First-principles data

At the r2SCAN level, V segregant at the Σ3 (111)[11̄0] STGB in bcc Mo (one solute per 0.69 nm² of GB, occupying the Mo site that is most compressed) (remark: this method missed its lab check) shows a segregation energy ΔE_seg from a bulk Mo substitutional site (negative if bound) of -0.01 eV.